When (CH3)2NNH2* dissociation to CH3N(CH2)NH2* and H* on the Ru(0001) surface at a Cp precoverage of 1.9 nm⁻² (periodic surface cell of 1.59 square nanometres) is calculated with harmonic transition-state theory on r2SCAN+rVV10//rev-vdW-DF2 (remark: the same calculation in rev-vdW-DF2 missed its lab check on clean surfaces' barriers; may be too fast, as any rise to the separated fragments isn't counted), the log10 of the forward rate constant in s⁻¹ (200 °C) is 6.4, the log10 of the forward rate constant in s⁻¹ (300 °C) is 7.4 and the log10 of the forward rate constant in s⁻¹ (400 °C) is 8.2. We ran harmonic transition-state theory on optB88-vdW//rev-vdW-DF2 on the surface reaction CCHC(ads) → CHC(ads) + C(ads) on oxygen-covered Ir(211) (5.5 O atoms/nm²) (periodic surface cell of 1.09 square nanometres) (remark: the same calculation in rev-vdW-DF2 missed its lab check on clean surfaces' barriers) and found that its log10 of the forward rate constant in s⁻¹ (200 °C) is -0.5, its log10 of the forward rate constant in s⁻¹ (300 °C) is 1.9, its log10 of the forward rate constant in s⁻¹ (400 °C) is 3.5 and its log10 of the backward rate constant in s⁻¹ (300 °C, per site at unit coverages) is -2.4. When SiH3N(CH3)2* dissociation into SiH2N(CH3)2* and H* on Si-terminated TaSi2(10-12) with 7.9 preadsorbed Cl atoms per nm² (periodic surface cell of 1.53 square nanometres) is calculated with harmonic transition-state theory on optB88-vdW//rev-vdW-DF2 (remark: the same calculation in rev-vdW-DF2 missed its lab check on clean surfaces' barriers; the surface itself rearranges; the layer rearranges into a higher form than its reference, and a lower one may exist; an adsorbed state may be short-lived; it may split as it lands; the layer has a lower arrangement that the search missed; may include a further rebuilding of the surface; may be too fast, as any rise to the separated fragments isn't counted), the log10 of the forward rate constant in s⁻¹ (200 °C) is 12.3, the log10 of the forward rate constant in s⁻¹ (300 °C) is 12.6 and the log10 of the forward rate constant in s⁻¹ (400 °C) is 12.7. We ran harmonic transition-state theory on optB88-vdW//rev-vdW-DF2 on CH2C(C)CH2(ads) → CH2C(C)CH(ads) + H(ads) on RuAl(110) with mixed Al/Ru termination (remark: the same calculation in rev-vdW-DF2 missed its lab check on barriers) and found that its log10 of the forward rate constant in s⁻¹ (200 °C) is 6.4, its log10 of the forward rate constant in s⁻¹ (300 °C) is 7.6, its log10 of the forward rate constant in s⁻¹ (400 °C) is 8.4 and its log10 of the backward rate constant in s⁻¹ (300 °C, per site at unit coverages) is 7.0. We ran harmonic transition-state theory on optB88-vdW//rev-vdW-DF2 on Al(CH3)3F* dissociation to Al(CH3)3* + F* at the (111) surface of platinum (remark: the same calculation in rev-vdW-DF2 missed its lab check on barriers; a bond is so stretched that an adsorbate may be little more than its pieces) and found that its log10 of the forward rate constant in s⁻¹ (200 °C) is -4.4, its log10 of the forward rate constant in s⁻¹ (300 °C) is -1.5 and its log10 of the forward rate constant in s⁻¹ (400 °C) is 0.6. When the reaction Cu(dmap)2* → Cu(dmap)* + dmap* on Al-terminated θ-CuAl2(001) precovered with 10.9 O per nm² (1.83 nm² cell, dmap: 1-dimethylamino-2-propoxide) is calculated with harmonic transition-state theory on rev-vdW-DF2 (remark: this method missed its lab check on clean surfaces' barriers; the surface itself rearranges; the layer rearranges into a higher form than its reference, and a lower one may exist; an adsorbed state may be short-lived; it may split as it lands; the layer has a lower arrangement that the search missed), the log10 of the forward rate constant in s⁻¹ (200 °C) is 8.0, the log10 of the forward rate constant in s⁻¹ (300 °C) is 8.6 and the log10 of the forward rate constant in s⁻¹ (400 °C) is 9.0. When the reaction Rh(EtCp)(cod)* → Rh(cyclo[CH2CH2CHCHCH2CHCHCH])(EtCp)* + H* on Rh(111) precovered with 7.6 O per nm² (1.57 nm² cell, cod: 1,5-cyclooctadiene) is calculated with harmonic transition-state theory on optB88-vdW//rev-vdW-DF2 (remark: the same calculation in rev-vdW-DF2 missed its lab check on clean surfaces' barriers; includes a transfer of charge that depends on the cell, and is probably overstated; the layer has a lower arrangement that the search missed; the layer rearranges into a higher form than its reference, and a lower one may exist; the search may have missed a lower arrangement of the layer; may be too fast, as any rise to the separated fragments isn't counted), the log10 of the forward rate constant in s⁻¹ (200 °C) is 2.5, the log10 of the forward rate constant in s⁻¹ (300 °C) is 4.2 and the log10 of the forward rate constant in s⁻¹ (400 °C) is 5.4. When CH2CHCHCH* → CHCHCHCH* + H* on the Al-terminated Ni2Al3(10-11) surface is calculated with harmonic transition-state theory on r2SCAN+rVV10//rev-vdW-DF2 (remark: the same calculation in rev-vdW-DF2 missed its lab check on barriers), the log10 of the forward rate constant in s⁻¹ (200 °C) is -1.3, the log10 of the forward rate constant in s⁻¹ (300 °C) is 1.4, the log10 of the forward rate constant in s⁻¹ (400 °C) is 3.2 and the log10 of the backward rate constant in s⁻¹ (300 °C, per site at unit coverages) is 3.1. When the reaction AlH3(N(CH3)3)* → AlH3* + N(CH3)3* on Al/Sc-terminated Al3Sc(111) precovered with 3.0 (Cp) per nm² (periodic surface cell of 2.03 square nanometres) is calculated with harmonic transition-state theory on RPBE//rev-vdW-DF2 (remark: the surface itself rearranges; may include a further rebuilding of the surface; no saddle was found on the path; may be too fast, as any rise to the separated fragments isn't counted), the log10 of the forward rate constant in s⁻¹ (200 °C) is 9.9, the log10 of the forward rate constant in s⁻¹ (300 °C) is 10.7 and the log10 of the forward rate constant in s⁻¹ (400 °C) is 11.2. We ran harmonic transition-state theory on r2SCAN+rVV10//rev-vdW-DF2 on Ta(CH3O)4(NH2)* + CH3OH* formation from Ta(CH3OH)(CH3O)4(NH2)* on the (10-11) plane of ε-TaN with a terminating N layer (remark: the same calculation in rev-vdW-DF2 missed its lab check on barriers) and found that its log10 of the forward rate constant in s⁻¹ (200 °C) is 8.9, its log10 of the forward rate constant in s⁻¹ (300 °C) is 9.4 and its log10 of the forward rate constant in s⁻¹ (400 °C) is 9.8. When CH3C(CH3)NH* → CH3C(CH3)N* + H* on the Al-terminated NiAl(100) surface is calculated with harmonic transition-state theory on r2SCAN+rVV10//rev-vdW-DF2 (remark: the same calculation in rev-vdW-DF2 missed its lab check on barriers), the log10 of the forward rate constant in s⁻¹ (200 °C) is -0.1, the log10 of the forward rate constant in s⁻¹ (300 °C) is 2.6, the log10 of the forward rate constant in s⁻¹ (400 °C) is 4.5, the log10 of the backward rate constant in s⁻¹ (300 °C, per site at unit coverages) is -1.4 and the log10 of the reaction probability per collision from the gas (300 °C) is 0.0. When the reaction Si3H8* + Cl* → SiH3SiH2SiH2* + HCl* on Si-terminated Mo3Si(110) precovered with 8.9 Cl per nm² (1.35 nm² cell) is calculated with harmonic transition-state theory on r2SCAN+rVV10//rev-vdW-DF2 (remark: the same calculation in rev-vdW-DF2 missed its lab check on clean surfaces' barriers; the layer rearranges into a higher form than its reference, and a lower one may exist; the barrier may be too high, as the path starts above the reactants' lowest state), the log10 of the forward rate constant in s⁻¹ (200 °C, per site at unit coverages) is -27.5, the log10 of the forward rate constant in s⁻¹ (300 °C, per site at unit coverages) is -21.0 and the log10 of the forward rate constant in s⁻¹ (400 °C, per site at unit coverages) is -16.5. When the reaction SiH3N(CH3)2* → N(CH3)2* + SiH3* on Si-terminated CoSi2(111) precovered with 2.7 Me-amd per nm² (1.49 nm² cell, Me-amd: N,N'-dimethylacetamidinate) is calculated with harmonic transition-state theory on optB88-vdW//rev-vdW-DF2 (remark: the same calculation in rev-vdW-DF2 missed its lab check on clean surfaces' barriers; an adsorbed state may be short-lived; the layer has a lower arrangement that the search missed; the layer rearranges into a higher form than its reference, and a lower one may exist; only an estimate, as no saddle converged; may be too fast, as any rise to the separated fragments isn't counted), the log10 of the forward rate constant in s⁻¹ (200 °C) is -2.2, the log10 of the forward rate constant in s⁻¹ (300 °C) is 0.0 and the log10 of the forward rate constant in s⁻¹ (400 °C) is 1.5. We ran harmonic transition-state theory on r2SCAN+rVV10//rev-vdW-DF2 on the cleavage of one N atom from adsorbed CH2N to form CH2* and N* on the Sc/Si termination of ScSi(010) (axes chosen so that c < a < b) (remark: the same calculation in rev-vdW-DF2 missed its lab check on barriers) and found that its log10 of the forward rate constant in s⁻¹ (200 °C) is 0.4, its log10 of the forward rate constant in s⁻¹ (300 °C) is 2.6, its log10 of the forward rate constant in s⁻¹ (400 °C) is 4.0 and its log10 of the backward rate constant in s⁻¹ (300 °C, per site at unit coverages) is 3.4. We ran harmonic transition-state theory on RPBE//rev-vdW-DF2 on the surface reaction SiClF_ads → SiF_ads + Cl_ads on tetragonal MoSi2(110) terminated by both Mo and Si atoms and found that its log10 of the forward rate constant in s⁻¹ (200 °C) is 11.0, its log10 of the forward rate constant in s⁻¹ (300 °C) is 11.3, its log10 of the forward rate constant in s⁻¹ (400 °C) is 11.6 and its log10 of the backward rate constant in s⁻¹ (300 °C, per site at unit coverages) is 8.8. When the surface reaction MoO2(CH3)I(ads) + H(ads) → MoO2I(ads) + CH4(ads) on Mo(111) is calculated with harmonic transition-state theory on optB88-vdW//rev-vdW-DF2 (remark: the same calculation in rev-vdW-DF2 missed its lab check on barriers), the log10 of the forward rate constant in s⁻¹ (200 °C, per site at unit coverages) is 4.0, the log10 of the forward rate constant in s⁻¹ (300 °C, per site at unit coverages) is 5.8 and the log10 of the forward rate constant in s⁻¹ (400 °C, per site at unit coverages) is 7.0.